Calculated properties

Tl₃KBr₄ [No. 221] by an optimally tuned hybrid with spin-orbit coupling -> calculated band gap 3.32 eV